Computed values

At the r²SCAN level, KZn(BH4)Cl2 (P21/m) shows a linear pressure coefficient of Eg of 87.7 meV/GPa, a calculated slope of Eg versus the natural logarithm of volume of -0.80 eV, a calculated slope of the minimum direct gap vs. ln(V/V0) of -0.86 eV and an inverse volume compressibility of 9.2 GPa.